Computed values

Crystal & Symmetry & Case & Method & Lattice thermal conductivity [W m⁻¹ K⁻¹] & κ_lat without phonon-isotope scattering [W m⁻¹ K⁻¹] & κph with boundary scattering for 100 nm grains [W m⁻¹ K⁻¹] & Lattice contribution to the thermal diffusivity [mm²/s] & CV per unit volume [MJ/(m³ K)] & Heat-capacity-weighted anharmonic linewidth (% of frequency) \\
\hline
Zn3MnSe4 & P-43m & temperature: 300 K & r²SCAN & 13 & 13 & 6.0 & 7.6 & 1.68 & 1.0 \\